Calculated properties

* NiHfAs2, (001) film, about 13 Å thick (on the ordered crystal's own axes): HSE06 E_vac − E_F 4.7 eV
* vanadium aluminium carbide MAX phase in P63/mmc: PBEsol length of lattice vector a 2.880 Å, lattice constant c 13.02 Å; vs experiment: a = 2.914, c = 13.19 Å (211 MAX phase)
* Mn2Cr3AlS8 in R-3m, neutral S vacancy (V_S) (next to 1 Al, 2 Cr and 1 Mn), 28-atom cell, chemical potentials of the pure elements: r²SCAN formation energy E_f 3.9 eV
* YSc3Al2N6 in P2/m, neutral Al vacancy (V_Al), 24-atom cell, chemical potentials of the pure elements: AM05 (remark: doubtful: it includes the strain energy of another functional's geometry) formation energy E_f 6.6 eV
* Ti5Se4 in I4/m, Cl substituting for Se, 1 in 12: r²SCAN length of lattice vector a 9.667 Å, lattice constant c 3.474 Å, ⟨d_NN⟩ (dopant site, 6-fold coordination) 2.585 Å, change in average atomic volume -0.929 %
* Ca3Cu4Ga4 in I-43m: LDA DOS within ~0.4 eV of E_F 0.457 states/eV per atom
* LiLaGe2 in Pnma, neutral Ge vacancy (4-fold site), 32-atom cell, from the pure elements: AM05 (remark: doubtful: it includes the strain energy of another functional's geometry) formation energy E_f 1.9 eV
* orthorhombic AgCNS, Mo replacing Ag (Mo_Ag), site fraction 1/8: PBEsol length of lattice vector a 6.783 Å, lattice parameter b 11.01 Å, lattice constant c 3.940 Å, mean separation between the doped site and its nearest neighbour (NN) 2.012 Å, change in average atomic volume -7.166 %
* mcbirneyite (copper(II) orthovanadate), Bi replacing vanadium (Bi_V), site fraction 1/4: HLE16 total spin moment m_s of the cell 6 μ_B, largest on-site spin moment 0.497 μ_B
* Ca3YIn12 in P4/mmm: PBEsol (remark: doubtful) DOS within ~0.4 eV of E_F 0.468 states/eV per atom
* beta-V2O5 in P21/m, Br substituting for O (site 5 of 5), 1 in 20: rVV10 energy of substitution 4.9 eV
* Ni2Ga2Al in P-3m1, (11-20) surface plane, 4.0 Å thick film: HSE06 DOS within ~0.2 eV of E_F 0.464 states/eV per atom
* Ge3SeTe2 in P3m1, (11-20) surface, 6.1 Å film: LDA (remark: doubtful: it includes the strain energy of another functional's geometry) surface energy γ 0.5 J/m^2
* Fr2NiCl6 in Fm-3m, (110) surface, 3.6 Å film: EV93 electron affinity (EA) 5.0 eV
* In5GaAsPSb4 in Cm: r²SCAN In5GaAs2Sb4–In5GaP2Sb4 mixing energy (Cm endmembers as reference) -0.001 meV atom⁻¹
* LaPt, (110) thin film, approximately 13 Å thick, with Sm on the outermost La sites: r²SCAN E_vac − E_F 3.2 eV